## tin germanide (SnGe) (P3m1), on the lattice of InSn
PBE results
remark: doubtful
electronic DOS in a window of about ±0.2 eV centered on the Fermi energy: 0.582 states/eV per atom
mean magnitude of the group velocity on the Fermi surface: 7.624 10⁵ m/s